At the AM05 level, ZrMnNi2 (space group Pm, monoclinic) (same cell size and shape as ZrTiNi2) shows a density of states N(E) averaged over approximately EF ± 0.2 eV of 0.815 states/eV per atom, a mean Fermi speed of 2.490 10⁵ m/s, a spin polarization ratio near the Fermi energy of -11.56 % and a highest spin moment of any atom of 3.579 Bohr magnetons. At the r2SCAN level, NaCsNbSe2 (space group P3m1, trigonal) shows a density of states N(E) averaged over approximately EF ± 0.2 eV of 0.516 states/eV per atom.